Relaxed structures from a DFT study of interstitial O near the interface of amorphous Al2O3 on amorphous InGaZnO4

They can include metastable forms and reference structures, such as a clean host or a free molecule. Learned potentials proposed many of the starting structures, and made any amorphous part.

A periodic cell (Al52Ga20In20O159Zn20), relaxed in r2SCAN:
271
Lattice="11 0 0 0 11 0 0 0 25.6374" pbc="T T T"
Ga 8.242 3.684 0.293
O 7.571 9.471 0.252
O 0.267 9.899 0.275
In 2.534 3.92 0.482
Zn 6.83 0.215 0.609
Zn 3.57 0.5 0.692
O 5.699 7.166 0.665
O 8.934 5.272 1.02
Ga 5.646 5.254 1.056
In 10.918 6.136 1.145
In 3.561 7.497 1.05
O 1.397 7.67 1.118
In 9.402 9.072 1.114
O 5.866 3.191 1.164
O 3.8 5.37 1.271
O 3.059 2.192 1.618
O 9.032 2.623 1.604
O 3.294 9.757 1.572
Zn 10.936 2.883 1.66
O 0.389 0.964 1.767
Zn 1.436 9.534 1.895
O 5.579 0.292 2.14
O 0.88 4.475 2.203
O 9.744 7.473 2.455
Ga 5.793 2.05 2.554
O 8.846 10.498 2.652
O 6.323 5.486 2.846
Zn 8.443 5.63 2.849
O 4.228 7.701 3.075
Ga 10.434 0.273 3.164
Ga 2.858 1.989 3.411
In 4.344 9.904 3.415
Zn 8.816 2.712 3.519
O 0.397 9.659 3.562
O 7.126 1.88 3.829
O 4.612 2.649 3.882
O 0.964 6.721 3.878
Zn 4.98 4.639 4.024
Ga 1.313 4.869 3.982
O 2.924 0.317 4.117
Ga 10.581 7.966 4.12
O 9.348 4.406 4.226
In 5.982 7.305 4.16
Zn 2.803 7.17 4.303
O 6.156 9.364 4.295
O 1.704 3.003 4.373
In 7.624 10.82 4.434
O 10.117 1.467 4.508
O 3.203 5.228 4.586
O 7.961 6.65 4.59
O 8.715 7.865 4.87
Zn 1.66 10.103 5.026
O 3.105 8.833 5.202
Ga 5.75 2.32 5.484
O 6.248 4.129 5.522
Zn 0.107 2.833 5.599
O 0.795 4.814 5.895
O 8.997 10.232 5.912
In 8.384 4.817 5.981
O 0.02 8.284 6
O 6.637 0.838 6.061
O 5.288 6.828 6.112
In 2.773 3.968 6.318
O 4.139 2.256 6.54
Zn 0.399 6.485 6.685
O 1.068 10.744 6.783
In 4.053 8.237 6.978
In 8.923 8.386 6.962
In 10.041 0.56 7.075
Zn 2.792 0.843 7.068
O 9.688 2.675 7.088
O 1.464 2.49 7.165
O 9.426 6.279 7.282
Zn 5.693 5.338 7.356
O 4.294 10.339 7.387
O 1.966 7.489 7.636
Ga 0.95 9.084 7.686
O 7.465 4.452 7.811
In 6.425 10.839 7.846
O 4.008 4.477 7.949
O 7.097 8.819 7.92
O 8.431 0.415 8.508
Ga 4.372 2.697 8.489
O 6.052 1.915 8.648
In 8.06 2.59 8.592
O 10.287 8.934 8.58
In 0.266 3.141 8.763
Zn 8.565 5.582 8.995
O 3.314 1.166 9.07
O 4.293 8.28 9.116
O 10.888 1.077 9.267
O 5.973 6.053 9.292
O 2.002 9.688 9.27
Ga 3.893 10.168 9.262
Zn 2.299 7.57 9.601
O 9.485 3.898 9.656
In 6.353 8.1 9.72
Zn 1.597 0.484 9.902
O 1.689 3.937 10.012
O 5.638 10.46 9.995
O 8.386 7.096 10.234
Ga 10.061 7.969 10.172
O 4.523 3.387 10.358
Ga 4.727 5.254 10.356
O 0.53 6.949 10.45
In 9.362 0.245 10.48
Zn 5.968 1.47 10.589
O 7.92 1.802 10.703
O 3.222 6.354 10.785
Ga 2.855 2.977 11.155
O 9.761 9.399 11.341
O 2.066 1.373 11.536
In 1.25 5.344 11.643
In 9.183 3.094 11.706
O 3.424 9.316 11.79
O 5.44 5.894 12.039
Zn 7.527 6.374 11.994
Ga 4.241 7.478 11.98
O 5.945 8.425 11.979
Zn 5.085 10.32 12.216
O 5.144 1.245 12.289
O 0.004 3.675 12.301
O 10.08 1.032 12.446
O 8.122 4.661 12.477
O 2.831 4.148 12.559
Ga 0.888 1.248 12.917
Ga 9.816 8.948 13.143
O 8.321 7.784 13.266
Ga 2.308 9.113 13.272
Zn 4.351 4.846 13.43
O 0.554 8.282 13.427
O 3.246 7.343 13.497
Ga 5.945 2.012 13.706
O 0.589 5.621 13.666
O 7.81 2.193 13.771
Ga 6.698 8.463 13.806
O 1.519 10.756 13.814
O 5.882 3.82 14.031
O 6.278 10.22 14.047
Al 0.065 3.999 14.104
Al 7.732 4.083 14.094
O 0.794 2.369 14.338
O 9.527 10 14.613
Al 0.643 7.003 14.668
In 9.312 1.107 14.796
O 9.417 3.817 14.86
O 7.448 5.602 15.058
O 3.1 9.248 15.07
O 5.716 7.619 15.223
O 4.115 5.696 15.326
Al 3.634 7.521 15.312
O 5.329 1.454 15.395
O 10.204 7.276 15.636
Al 1.921 10.461 15.561
Al 6.189 10.931 15.667
O 3.052 3.385 15.776
Al 5.807 5.713 15.835
O 1.974 6.784 15.755
O 0.674 4.248 16.002
Al 8.638 6.518 16.05
Al 1.381 2.5 16.064
Al 2.451 5.044 16.058
Al 9.824 9.02 16.121
O 7.828 0.32 16.226
O 2.233 0.989 16.284
O 8.162 8.275 16.333
O 0.489 9.69 16.342
Al 4.582 2.769 16.399
O 10.499 1.878 16.508
Al 9.776 3.578 16.68
O 5.718 4.121 16.78
O 5.521 9.756 16.784
Al 6.499 8.229 16.936
O 8.046 2.828 17.24
O 8.916 5.164 17.192
O 3.949 7.673 17.28
O 6.635 6.404 17.373
Al 7.255 4.349 17.626
O 2.739 10.186 17.721
Al 7.874 1.167 17.777
O 2.505 5.202 17.832
Al 4.185 9.317 17.845
O 4.27 1.955 17.917
O 1.524 2.588 18.033
Al 2.623 1.059 18.131
Al 1.005 9.606 18.051
Al 2.712 6.876 18.309
O 10.309 3.53 18.489
O 1.358 7.963 18.534
O 10.157 9.111 18.474
O 6.456 0.543 18.632
Al 10.863 1.796 18.626
Al 1.147 4.306 18.648
O 6.732 8.514 18.71
O 0.845 0.214 18.812
O 9.295 0.829 18.759
O 0.113 5.76 18.867
Al 9.448 5.066 19.206
Al 7.194 6.802 19.153
Al 10.69 7.453 19.248
O 7.461 4.765 19.331
O 8.936 6.857 19.317
Al 5.095 1.531 19.46
O 4.54 9.352 19.629
Al 9.465 10.302 19.629
Al 6.362 9.982 19.789
O 3.316 0.909 19.879
O 3.435 6.743 19.925
O 1.859 4.244 20.342
O 5.931 6.401 20.344
O 0.429 1.926 20.428
O 5.979 2.818 20.426
O 7.981 10.17 20.492
Al 0.955 0.207 20.703
Al 4.823 7.771 20.734
Al 6.137 4.634 20.784
O 2.049 9.762 20.828
O 5.55 0.368 20.865
O 9.764 4.718 20.929
Al 3.731 10.486 20.926
Al 2.93 5.484 21.049
O 0.098 7.489 20.979
O 10.432 10.36 21.06
Al 1.276 2.996 21.478
O 6.18 8.79 21.454
O 4.358 4.581 21.618
Al 6.585 1.673 21.799
Al 0.037 5.794 21.809
Al 1.648 8.183 21.768
O 3.594 8.234 21.999
O 1.803 6.283 22.148
Al 7.583 9.614 22.123
O 8.257 2.333 22.222
O 7.182 4.86 22.286
Al 8.866 4.192 22.38
O 0.985 0.481 22.514
O 2.675 2.456 22.493
O 0.408 3.967 22.638
O 3.838 10.921 22.731
Al 4.121 3.38 22.904
Al 10.594 10.244 22.861
O 6.973 0.101 22.984
O 9.045 9.071 22.975
O 5.601 2.429 23.091
O 9.763 5.944 23.076
Al 2.451 0.852 23.31
O 0.756 8.871 23.268
O 5.014 6.433 23.59
Al 4.135 7.902 23.626
Al 6.567 5.752 23.703
Al 5.328 10.807 23.694
Al 8.692 1.701 23.846
Al 9.263 7.463 23.766
O 9.989 0.514 24.176
O 9.287 3.521 24.186
O 7.567 7.156 24.2
O 5.359 9.113 24.248
Al 0.068 3.909 24.336
O 4.034 3.473 24.671
O 2.811 8.045 24.741
O 2.137 0.527 24.97
Al 5.688 2.643 24.988
Al 1.029 8.395 25.013
O 5.153 0.818 25.14
O 7.477 1.929 25.144
O 6.648 4.576 25.066
O 0.964 5.126 25.211
O 10.262 7.668 25.213
Al 6.554 8.211 25.216
O 0.55 2.559 25.363
Al 0.441 0.724 25.539

A periodic cell (Al52Ga20In20O159Zn20), relaxed in r2SCAN:
271
Lattice="11 0 0 0 11 0 0 0 25.6374" pbc="T T T"
O 7.544 9.549 0.134
Ga 8.311 3.71 0.274
O 0.289 9.929 0.263
In 2.574 3.935 0.477
O 5.704 7.177 0.647
Zn 6.886 0.272 0.653
Zn 3.547 0.531 0.685
O 9.058 5.27 1.014
In 9.354 9.152 1
Ga 5.659 5.283 1.062
In 10.991 6.125 1.111
In 3.588 7.523 1.095
O 1.396 7.715 1.138
O 5.832 3.208 1.164
O 3.812 5.392 1.292
O 3.087 2.208 1.629
O 9.064 2.652 1.619
O 3.342 9.795 1.592
Zn 10.969 2.912 1.656
O 0.421 0.99 1.757
Zn 1.464 9.621 1.872
O 0.926 4.497 2.194
O 5.812 0.28 2.325
O 8.409 7.634 2.442
O 8.848 10.596 2.488
Ga 5.814 2.108 2.578
O 9.912 7.611 2.591
Zn 8.336 5.611 2.81
O 6.34 5.504 2.86
Ga 10.412 0.304 3.116
O 4.368 7.699 3.095
Ga 2.866 2.047 3.429
Zn 8.865 2.843 3.538
In 4.318 9.873 3.473
O 0.474 9.766 3.573
O 7.174 2.044 3.825
O 1.143 6.768 3.776
O 4.618 2.679 3.897
Zn 5.008 4.687 4.033
Ga 1.356 4.897 3.98
O 2.971 0.376 4.119
O 9.28 4.576 4.215
Ga 10.895 8.047 4.16
In 7.434 10.895 4.16
Zn 3.002 7.107 4.345
In 6.16 7.349 4.266
O 1.636 3.006 4.35
O 10.115 1.47 4.51
O 6.055 9.406 4.483
O 3.214 5.163 4.578
O 3.002 8.856 5.147
Zn 1.713 10.277 5.078
O 7.913 6.92 5.241
Ga 5.726 2.396 5.521
O 8.822 10.038 5.521
O 6.196 4.2 5.558
Zn 0.148 2.931 5.673
O 0.837 4.894 5.886
O 10.731 8.155 5.942
O 6.631 0.888 5.973
In 8.316 4.991 6.001
O 5.04 6.813 6.065
In 2.797 4.036 6.388
In 9.784 0.546 6.531
O 4.141 2.312 6.594
In 8.703 8.244 6.726
O 0.859 10.763 6.748
Zn 0.33 6.481 6.837
O 9.722 2.64 7.033
In 3.932 8.295 6.954
Zn 2.732 0.929 7.152
O 1.494 2.531 7.191
O 4.16 10.401 7.339
Zn 5.657 5.403 7.35
O 9.473 6.262 7.469
O 1.797 7.641 7.63
In 6.349 10.834 7.708
O 7.435 4.439 7.82
Ga 0.808 9.238 7.837
O 7.032 8.83 7.86
O 4.005 4.512 8.026
O 8.439 0.415 8.181
In 8.08 2.557 8.525
Ga 4.407 2.718 8.557
O 10.115 9.021 8.61
O 6.069 1.884 8.654
In 0.241 3.05 8.815
O 3.316 1.176 9.133
Zn 8.539 5.503 9.069
O 4.205 8.325 9.071
Ga 3.863 10.213 9.245
O 5.921 6.117 9.253
O 1.938 9.748 9.318
O 10.936 1.109 9.525
Zn 2.256 7.609 9.597
O 9.438 3.796 9.67
In 6.302 8.144 9.698
O 5.671 10.409 9.862
O 1.696 3.897 10.009
In 9.343 10.95 10.047
Zn 1.625 0.49 10.107
Ga 9.99 7.895 10.136
O 8.316 7.067 10.247
Ga 4.691 5.284 10.32
O 4.538 3.417 10.381
O 0.489 6.918 10.388
Zn 6.086 1.296 10.571
O 8.039 1.525 10.605
O 3.199 6.397 10.765
Ga 2.88 2.991 11.188
O 9.76 9.363 11.303
In 1.21 5.317 11.605
O 2.163 1.386 11.684
In 9.188 2.854 11.735
O 3.386 9.355 11.804
O 5.439 5.921 12.006
Zn 7.53 6.281 11.985
Ga 4.224 7.499 11.968
O 5.899 8.476 11.964
O 5.191 1.231 12.248
O 10.963 3.667 12.266
O 8.119 4.537 12.401
Zn 5.013 10.327 12.353
O 2.839 4.215 12.537
O 10.107 1.048 12.736
Ga 0.928 1.262 13.026
Ga 9.802 8.941 13.107
O 8.307 7.752 13.222
Ga 2.295 9.12 13.307
Zn 4.356 4.887 13.419
O 0.551 8.277 13.41
O 3.261 7.358 13.501
O 0.597 5.61 13.645
Ga 5.924 2.034 13.69
O 7.78 2.179 13.759
Ga 6.696 8.442 13.771
O 1.531 10.749 13.895
O 5.873 3.84 14.022
Al 0.067 3.991 14.058
Al 7.751 4.057 14.057
O 6.255 10.197 14.054
O 0.978 2.496 14.34
Al 0.656 6.988 14.645
O 9.494 9.937 14.601
In 9.311 1.068 14.776
O 9.439 3.797 14.838
O 7.473 5.582 15.033
O 3.126 9.242 15.094
O 5.742 7.61 15.218
O 4.131 5.701 15.334
Al 3.654 7.516 15.317
O 5.319 1.45 15.378
O 10.216 7.242 15.611
Al 1.952 10.444 15.633
O 1.984 6.786 15.742
Al 6.188 10.93 15.662
O 3.075 3.405 15.827
Al 5.832 5.69 15.819
Al 8.652 6.494 16.043
Al 1.413 2.521 16.081
O 0.671 4.267 16.081
Al 2.458 5.055 16.076
Al 9.838 8.98 16.072
O 7.829 0.311 16.216
O 2.253 0.998 16.308
Al 4.599 2.764 16.41
O 8.191 8.247 16.357
O 0.481 9.669 16.367
O 10.534 1.871 16.477
Al 9.822 3.575 16.662
O 5.747 4.104 16.774
O 5.537 9.753 16.791
Al 6.517 8.22 16.929
O 8.075 2.809 17.236
O 8.931 5.147 17.19
O 3.968 7.669 17.289
O 6.65 6.392 17.364
Al 7.283 4.325 17.62
O 2.739 10.168 17.708
Al 7.898 1.152 17.77
O 2.526 5.216 17.85
Al 4.199 9.314 17.847
O 4.296 1.939 17.927
Al 2.637 1.056 18.143
O 1.542 2.583 18.058
Al 0.995 9.588 18.079
Al 2.738 6.881 18.327
O 10.319 3.517 18.497
O 10.187 9.098 18.547
O 6.484 0.535 18.644
Al 10.883 1.791 18.631
Al 1.157 4.31 18.63
O 1.377 7.952 18.563
O 6.746 8.505 18.711
O 0.869 0.209 18.828
O 9.319 0.815 18.756
O 0.121 5.752 18.89
Al 7.206 6.791 19.143
Al 9.46 5.052 19.211
O 7.471 4.744 19.331
O 8.944 6.84 19.328
Al 10.698 7.443 19.274
Al 5.117 1.518 19.466
O 4.554 9.349 19.635
Al 9.478 10.302 19.652
Al 6.383 9.972 19.79
O 3.335 0.896 19.889
O 3.463 6.746 19.94
O 1.882 4.245 20.334
O 5.955 6.396 20.35
O 0.443 1.921 20.443
O 5.988 2.808 20.445
O 7.993 10.174 20.512
Al 0.972 0.206 20.715
Al 4.845 7.767 20.745
Al 6.156 4.63 20.782
O 5.567 0.357 20.877
O 9.767 4.719 20.946
O 2.065 9.762 20.851
Al 3.754 10.478 20.943
Al 2.95 5.479 21.048
O 0.105 7.484 21.005
O 10.444 10.372 21.083
Al 1.304 3.002 21.466
O 6.199 8.783 21.466
O 4.38 4.578 21.622
Al 6.591 1.66 21.806
Al 0.057 5.787 21.817
Al 1.665 8.175 21.775
O 3.611 8.238 22.011
Al 7.594 9.613 22.14
O 8.263 2.325 22.226
O 1.828 6.282 22.151
O 7.192 4.852 22.301
Al 8.867 4.17 22.377
O 1 0.476 22.533
O 2.697 2.459 22.493
O 0.443 3.975 22.627
O 3.864 10.933 22.753
Al 4.145 3.378 22.903
Al 10.612 10.243 22.871
O 6.991 0.106 23.009
O 9.065 9.075 22.992
O 5.614 2.409 23.115
O 9.808 5.943 23.114
Al 2.471 0.86 23.305
O 0.768 8.862 23.285
O 5.028 6.426 23.601
Al 4.139 7.892 23.638
Al 6.587 5.756 23.713
Al 5.346 10.816 23.733
Al 8.688 1.689 23.845
Al 9.283 7.464 23.774
O 9.997 0.521 24.192
O 9.314 3.516 24.172
O 7.582 7.167 24.197
O 5.346 9.113 24.245
Al 0.094 3.934 24.317
O 4.062 3.488 24.67
O 2.828 8.047 24.774
O 2.147 0.553 24.969
Al 5.704 2.648 25.008
Al 1.052 8.418 25.025
O 6.701 4.602 25.1
O 5.176 0.817 25.206
O 7.498 1.955 25.162
O 1.024 5.141 25.18
Al 6.555 8.226 25.201
O 10.255 7.692 25.255
O 0.567 2.589 25.358
Al 0.448 0.757 25.521

A periodic cell (Al52Ga20In20O159Zn20, net moment 2 μB), relaxed in r2SCAN:
271
Lattice="11 0 0 0 11 0 0 0 25.6374" pbc="T T T"
Ga 8.261 3.716 0.092
O 7.595 9.542 0.07
O 0.225 9.883 0.259
In 2.598 3.954 0.49
O 5.698 7.179 0.634
Zn 6.812 0.139 0.732
Zn 3.487 0.543 0.693
O 5.758 3.172 1.14
O 9.022 5.199 1.103
Ga 5.671 5.27 1.101
In 3.581 7.546 1.094
O 1.423 7.712 1.127
In 0.04 6.121 1.179
In 9.226 8.919 1.207
O 3.823 5.412 1.281
Zn 0.098 2.88 1.635
O 9.133 3.007 1.609
O 3.308 9.825 1.616
O 0.265 0.966 1.716
O 2.998 2.205 1.657
Zn 1.422 9.629 1.83
O 0.96 4.485 2.216
O 7.566 7.759 2.312
O 5.75 0.271 2.361
O 8.77 10.569 2.5
Ga 5.829 2.113 2.579
O 9.934 7.42 2.598
O 6.367 5.402 2.855
Zn 8.418 5.915 2.929
Ga 10.349 0.255 3.128
O 4.358 7.729 3.075
Ga 2.873 2.049 3.475
O 0.44 9.738 3.533
In 4.253 9.892 3.515
Zn 8.888 2.923 3.579
O 7.261 2.012 3.707
O 1.281 6.737 3.788
O 4.643 2.648 3.918
Ga 1.41 4.886 4.006
Ga 10.937 7.946 4.048
Zn 5.055 4.704 4.064
In 6.207 7.443 4.099
O 2.912 0.387 4.186
O 9.332 4.629 4.232
In 7.379 10.902 4.171
O 1.621 3.007 4.365
Zn 3.108 7.067 4.415
O 10.112 1.479 4.485
O 3.264 5.108 4.628
O 5.964 9.467 4.609
O 7.938 6.92 5.112
Zn 1.637 10.21 5.071
O 2.993 8.856 5.153
O 8.795 10.071 5.512
Ga 5.682 2.421 5.574
O 6.222 4.19 5.577
Zn 0.159 2.958 5.692
O 10.719 8.14 5.829
O 0.865 4.915 5.922
O 6.674 0.97 5.971
In 8.319 5.016 5.99
O 5.069 6.827 5.989
In 9.782 0.568 6.507
In 2.795 4.079 6.467
O 4.126 2.343 6.635
In 8.708 8.25 6.634
Zn 0.332 6.535 6.803
O 0.851 10.775 6.755
In 4.033 8.348 6.907
O 9.735 2.652 7.032
Zn 2.725 0.938 7.14
O 1.501 2.546 7.217
Zn 5.674 5.441 7.324
O 4.197 10.443 7.323
O 9.455 6.31 7.437
O 1.788 7.68 7.619
In 6.385 10.848 7.677
O 7.453 4.461 7.815
O 7.044 8.831 7.808
Ga 0.837 9.279 7.88
O 4.048 4.539 8.075
O 8.457 0.433 8.171
In 8.093 2.577 8.519
Ga 4.423 2.721 8.593
O 10.137 9.055 8.627
O 6.087 1.893 8.659
In 0.248 3.063 8.835
O 4.23 8.341 9.028
O 3.336 1.179 9.137
Zn 8.548 5.535 9.051
O 5.95 6.145 9.23
Ga 3.893 10.229 9.225
O 1.975 9.774 9.335
O 10.959 1.131 9.567
Zn 2.285 7.6 9.555
O 9.445 3.82 9.666
In 6.332 8.168 9.674
O 5.709 10.404 9.835
O 1.712 3.923 10.013
In 9.369 10.946 10.026
Zn 1.659 0.512 10.126
Ga 10.009 7.913 10.141
O 8.333 7.087 10.245
Ga 4.702 5.3 10.272
O 4.55 3.431 10.404
O 0.507 6.933 10.386
Zn 6.123 1.275 10.569
O 8.068 1.525 10.596
O 3.221 6.413 10.743
Ga 2.887 3.024 11.206
O 9.771 9.375 11.316
In 1.211 5.341 11.611
O 2.187 1.414 11.703
In 9.2 2.857 11.73
O 3.404 9.358 11.805
O 5.455 5.926 11.978
Zn 7.539 6.283 11.971
Ga 4.245 7.504 11.954
O 5.917 8.483 11.959
O 5.217 1.224 12.239
O 10.976 3.671 12.261
O 8.134 4.541 12.402
Zn 5.022 10.325 12.367
O 2.834 4.248 12.553
O 10.114 1.059 12.753
Ga 0.935 1.273 13.028
Ga 9.808 8.947 13.119
O 8.32 7.749 13.228
Ga 2.304 9.114 13.297
Zn 4.376 4.91 13.398
O 0.558 8.278 13.419
O 3.279 7.354 13.489
Ga 5.931 2.041 13.683
O 0.582 5.617 13.653
O 7.785 2.183 13.766
Ga 6.706 8.438 13.767
O 1.542 10.751 13.878
O 5.878 3.847 14.014
Al 0.066 3.993 14.051
Al 7.758 4.06 14.055
O 6.262 10.191 14.056
O 0.981 2.505 14.346
O 9.499 9.932 14.621
Al 0.655 6.992 14.656
In 9.312 1.064 14.78
O 9.445 3.801 14.843
O 7.477 5.581 15.036
O 3.131 9.239 15.088
O 5.744 7.609 15.215
O 4.136 5.699 15.332
Al 3.663 7.513 15.308
O 5.319 1.45 15.368
O 10.224 7.243 15.635
Al 1.954 10.445 15.612
O 1.994 6.784 15.739
Al 6.187 10.929 15.657
O 3.075 3.401 15.829
Al 5.834 5.686 15.816
Al 8.657 6.491 16.044
Al 1.414 2.519 16.085
O 0.674 4.265 16.107
Al 2.466 5.054 16.075
Al 9.841 8.979 16.104
O 7.823 0.311 16.22
O 2.251 0.991 16.305
Al 4.6 2.76 16.402
O 8.188 8.24 16.36
O 0.497 9.668 16.357
O 10.534 1.867 16.482
Al 9.826 3.575 16.666
O 5.748 4.099 16.77
O 5.54 9.755 16.791
Al 6.514 8.215 16.926
O 8.071 2.806 17.245
O 8.928 5.143 17.194
O 3.976 7.67 17.292
O 6.643 6.388 17.367
Al 7.28 4.324 17.619
O 2.748 10.168 17.717
Al 7.892 1.149 17.771
O 4.294 1.931 17.916
O 2.534 5.213 17.851
Al 4.206 9.314 17.85
Al 2.638 1.046 18.139
O 1.544 2.571 18.063
Al 1.008 9.585 18.065
Al 2.745 6.878 18.325
O 10.316 3.506 18.5
O 1.377 7.945 18.544
O 10.176 9.086 18.499
Al 10.88 1.782 18.628
Al 1.156 4.304 18.616
O 6.479 0.532 18.657
O 6.743 8.504 18.713
O 0.864 0.198 18.828
O 9.314 0.802 18.753
O 0.115 5.74 18.882
Al 7.206 6.789 19.139
Al 9.457 5.039 19.22
O 7.458 4.748 19.331
O 8.944 6.833 19.331
Al 10.7 7.432 19.25
Al 5.103 1.508 19.455
O 4.561 9.355 19.644
Al 9.474 10.279 19.629
Al 6.383 9.972 19.793
O 3.358 0.878 19.886
O 3.464 6.743 19.943
O 1.876 4.239 20.327
O 0.435 1.905 20.447
O 5.956 2.829 20.415
O 5.955 6.408 20.356
O 7.996 10.155 20.509
Al 0.951 0.19 20.717
Al 4.838 7.769 20.749
Al 6.143 4.646 20.774
O 2.053 9.753 20.843
O 5.597 0.369 20.91
O 9.754 4.683 20.951
Al 2.941 5.472 21.046
O 0.121 7.476 20.972
Al 3.735 10.456 20.954
O 10.435 10.336 21.063
Al 1.285 3.003 21.462
O 6.187 8.794 21.481
O 4.368 4.566 21.629
Al 6.556 1.721 21.748
Al 0.05 5.786 21.81
Al 1.654 8.161 21.77
O 3.607 8.26 22.004
O 1.83 6.282 22.148
Al 7.608 9.577 22.128
O 8.219 2.293 22.243
O 7.168 4.829 22.297
Al 8.851 4.141 22.392
O 0.981 0.432 22.535
O 2.674 2.429 22.479
O 0.458 3.989 22.631
O 3.854 10.931 22.759
Al 4.119 3.348 22.893
Al 10.598 10.195 22.854
O 9.061 9.039 22.969
O 7.074 0.097 23.079
O 5.582 2.353 23.113
O 9.812 5.998 23.064
Al 2.439 0.84 23.315
O 0.739 8.817 23.284
O 5.016 6.444 23.582
Al 4.127 7.911 23.636
Al 6.565 5.758 23.697
Al 5.342 10.822 23.728
Al 8.437 1.336 23.758
Al 9.287 7.46 23.794
O 9.926 0.442 24.131
O 9.288 3.673 24.149
O 7.58 7.143 24.205
O 5.358 9.12 24.23
Al 0.07 3.909 24.315
O 4.035 3.448 24.658
O 2.819 8.075 24.766
O 2.094 0.529 24.974
Al 5.66 2.6 25.023
Al 1.017 8.408 25.04
O 6.659 4.611 25.094
O 5.164 0.783 25.224
O 7.495 1.944 25.169
O 1.006 5.09 25.221
Al 6.564 8.226 25.19
O 0.473 2.522 25.314
O 10.223 7.622 25.302
Al 0.351 0.694 25.483
